Simulation summary

formula; functional; remark; bond strength (BDE, 0 K) [eV]
gas-phase dissociation GeCl2(OMe) → GeCl2 + OCH3; ωB97M-V//ωB97X-D3(BJ); not checked against measurements; 1.58
gas-phase dissociation Si(OEt)2 → Si(OEt) + OEt; CCSD(T)//ωB97X-D3(BJ); "not checked against measurements; a structure keeps a stray imaginary mode"; 4.82